crystal & symmetry & system & theory & remark & result \\
\hline
Sc2HfAu & P4/mmm & same cell size and shape as Sc2HfCu & HSE06 hybrid DFT & - & lowest zone-center optical phonon frequency (negative if imaginary) 86.88 1/cm \\
CaSnTe2 & R-3m & - & PET-OMat-S (machine-learned potential) & - & lowest zone-center optical phonon frequency (negative if imaginary) 59.88 1/cm \\
ordered In0.5Al1.5NSb & R3m & - & PET-OMAD-S (machine-learned potential) & - & lowest zone-center optical phonon frequency (negative if imaginary) 17.69 1/cm \\
TiMo4 & R-3m & - & EAM (force field) & - & lowest zone-center optical phonon frequency (negative if imaginary) 167.6 1/cm \\
K2Na2MgZn3P4 & Fmm2 & +3% uniaxial strain along [100] & HSE06 hybrid DFT & - & lowest zone-center optical phonon frequency (negative if imaginary) 90.98 1/cm \\
wurtzite MnO & - & - & SevenNet-0 (machine-learned potential) & not the ground state & lowest zone-center optical phonon frequency (negative if imaginary) 93.20 1/cm \\
high-pressure clinoenstatite (MgSiO3) & C2/c & - & HSE06 hybrid DFT & - & lowest zone-center optical phonon frequency (negative if imaginary) 158.1 1/cm \\
ordered Ba0.25Ca0.75ZnGe & C2/m & -1.6% [001] uniaxial strain & DFT (PBEsol) & - & lowest zone-center optical phonon frequency (negative if imaginary) 52.46 1/cm \\
Zn6S5Te & P3m1 & - & Stillinger-Weber (force field) & - & lowest zone-center optical phonon frequency (negative if imaginary) 38.23 1/cm \\
Pt3SSe3Te2 & P3m1 & - & r2SCAN+D3(BJ) & - & lowest zone-center optical phonon frequency (negative if imaginary) 21.67 1/cm \\
YTiO & P4/nmm & - & HSE06 hybrid DFT & - & lowest zone-center optical phonon frequency (negative if imaginary) 109.7 1/cm \\
Mn2FeRu & Pmm2 & at 4 GPa & r2SCAN meta-GGA & - & lowest zone-center optical phonon frequency (negative if imaginary) 151.8 1/cm \\
AgNCO & Cmcm & - & DFT-LDA & doubtful: it relaxed to a cell whose proportions differ from the given one's by over 8% & lowest zone-center optical phonon frequency (negative if imaginary) 19.11 1/cm \\
ordered Ge0.4Sn0.6 & R3m & ε_biax = +3% in the (0001) plane & PET-OMAD-S (machine-learned potential) & - & lowest zone-center optical phonon frequency (negative if imaginary) 26.78 1/cm \\
NiPt5Fe2 & I4/mmm & -3.6% biaxial strain in the (001) plane, other dimensions held & DFT (PBEsol) & - & lowest zone-center optical phonon frequency (negative if imaginary) 71.90 1/cm \\
MgHg6Se5Te2 & R3m & ε_biax = -0.8% in the (0001) plane & DFT (PBEsol) & - & lowest zone-center optical phonon frequency (negative if imaginary) 13.37 1/cm \\
rutile MoO2 & P42/mnm & strained +1.2% in shear between [110] and [001] & r2SCAN meta-GGA & - & lowest zone-center optical phonon frequency (negative if imaginary) 160.4 1/cm \\
K5AuO2Te & P4/mmm & - & DFT (PBEsol) & - & lowest zone-center optical phonon frequency (negative if imaginary) 59.10 1/cm; mean clamped-ion dielectric constant 3.400; polarization-averaged long-wavelength refractive index 1.844 \\
Mg5Y & Cmmm & - & HSE12s & - & lowest zone-center optical phonon frequency (negative if imaginary) 139.5 1/cm \\
Pt2AuCu & P4/mmm & on the lattice of Ni2AuCu & r2SCAN meta-GGA & - & lowest zone-center optical phonon frequency (negative if imaginary) 151.7 1/cm \\
TiPdP & P-62m & - & PET-OMat-S (machine-learned potential) & - & lowest zone-center optical phonon frequency (negative if imaginary) 84.48 1/cm \\
W2MoPt & P4/mmm & - & r2SCAN meta-GGA & - & lowest zone-center optical phonon frequency (negative if imaginary) 125.2 1/cm; basal-plane resistivity due to electron-phonon scattering at 300 K 15.00 μΩ·cm; phonon-induced electrical resistivity in the c direction at 300 K 15.98 μΩ·cm; electron-phonon mass enhancement parameter λ 0.726; conduction-electron mean free path at 300 K 4.575 nm \\
ScNi5 & F-43m & ε_biax = +1.6% in the (111) plane, all other strains zero & HSE06 hybrid DFT & - & lowest zone-center optical phonon frequency (negative if imaginary) 103.3 1/cm \\
YFe2GeSi & I4mm & - & DFT (PBEsol) & - & lowest zone-center optical phonon frequency (negative if imaginary) 146.0 1/cm \\
Ni2SiO4 & Fd-3m & ε_biax = -0.8% in the (110) plane & r2SCAN meta-GGA & - & lowest zone-center optical phonon frequency (negative if imaginary) 167.7 1/cm \\
Cd7Se5Te2 & R3m & - & r2SCAN meta-GGA & - & lowest zone-center optical phonon frequency (negative if imaginary) 17.21 1/cm; κ_l,avg (300 K) 4.332 W/(m·K); lattice thermal conductivity perpendicular to the c axis at 300 K 4.406 W/(m·K); directionally averaged lattice thermal conductivity at 300 K without isotope scattering 4.391 W/(m·K) \\
In4Se3S & Cm & - & PET-OMAD-S+D3(BJ) (machine-learned potential) & - & lowest zone-center optical phonon frequency (negative if imaginary) 39.49 1/cm \\
ω-Fe & P6/mmm & - & HSE03 & - & lowest zone-center optical phonon frequency (negative if imaginary) -43.07 1/cm \\
CrCuTe4 & P2/m & ε_biax = +3% in the (100) plane, all other strains zero & r2SCAN meta-GGA & - & lowest zone-center optical phonon frequency (negative if imaginary) 48.37 1/cm \\
TiTaC2 & R3m & - & SevenNet-0 (machine-learned potential) & - & lowest zone-center optical phonon frequency (negative if imaginary) 146.8 1/cm \\
RbLiMg3O4 & Cm & same cell size and shape as RbLiCd3O4 & DFT (PBEsol) & - & lowest zone-center optical phonon frequency (negative if imaginary) 57.61 1/cm \\
La3Bi2Te & Immm & - & r2SCAN meta-GGA & - & lowest zone-center optical phonon frequency (negative if imaginary) 52.56 1/cm \\